a free-standing (001) film of 6 cation layers cut from polar orthorhombic (Pca21) Hf0.5Zr0.5O2, polar axis c, Hf and Zr in alternate planes, with 1 × (O replaced by 2 F) on each face per 26 Å² cell, faces named by its polarization as cut by one-shot HSE06 on r²SCAN+rVV10 orbitals and geometries (remark: not checked against measurements; the film left that phase as it relaxed, and what it became depends on the search) -> excess energy per surface area (mean of both faces, relative to the crystal and free HF and H2O at 0 K) -0.258 J/m², energy relative to the bulk monoclinic (P21/c) phase and free HF and H2O at 0 K -4.3 meV per cation